{"compound": "Th₂N₂Te", "space_group": "I4/mmm", "system": "mobile electrons", "method": "r2SCAN with spin–orbit coupling", "highest power factor over relaxation time (300 K) [×10¹⁰ W/(m K² s)]": 19, "highest power factor over relaxation time (600 K) [×10¹⁰ W/(m K² s)]": 41, "highest power factor over relaxation time (900 K) [×10¹⁰ W/(m K² s)]": 58}
{"compound": "rubidium hexachloroplatinate(IV)", "space_group": "Fm3̄m", "method": "r2SCAN+rVV10", "mean phonon frequency (Rb) [cm-1]": 69, "mean phonon frequency (Pt) [cm-1]": 153, "mean phonon frequency (Cl) [cm-1]": 187}